Computed values

With HSEsol, we obtain for La2FeSnO6 in R-3 (remark: not the ground state) a largest local spin magnetic moment μ_spin of 3.589 μB.

With HSE06, we obtain for the (0 1 0) facet of orthorhombic ZrMnP in Pnma, No. 62 (3.6 Å thick) (remark: doubtful: the result may owe much to the strain of another method's geometry) a largest local spin magnetic moment μ_spin of 3.523 μB.

Calculations on a neutral H_i center in trigonal KInW2O8 in P-3m1, No. 164 (36-atom simulation cell) with PBEsol (remark: doubtful: two programs disagree under PBEsol) yield a largest local spin magnetic moment μ_spin of 0.334 μB.

With optPBE-vdW, we obtain for a (100)-oriented slab of Sr2NiO3Cl (about 8 Å thick, with manganese in place of the outermost nickel) a largest local spin magnetic moment μ_spin of 2.986 μB.

Calculations on the (0 0 1) facet of cubic CaMnF6 in Fm-3m, No. 225 (12.1 Å thick) with r2SCAN yield a largest local spin magnetic moment μ_spin of 2.753 μB.

With r2SCAN, we obtain for Rb2Co2NiS4 in Fmmm a largest local spin magnetic moment μ_spin of 1.019 μB.

With PBEsol, we obtain for a Re_W center in monoclinic CaWO4 in C2/c, No. 15 (1-in-4 replacement) (remark: doubtful: the result may have an error that comes from the set-up or the analysis) a largest local spin magnetic moment μ_spin of 0.396 μB.

Calculations on orthorhombic MnCu3O4 in Fmmm, No. 69 with r2SCAN yield a largest local spin magnetic moment μ_spin of 3.318 μB.